Calculated properties

crystal & symmetry & theory & enthalpy of mixing ΔH$_{mix}$ from the P$\bar{4}$m2 end members InGaN$_{2}$ and InGaAs$_{2}$ [meV per atom] \\
\hline
orthorhombic As$_{3}$Ga$_{2}$In$_{2}$N & Fmm2 & GGA-PBE & 93.22 \\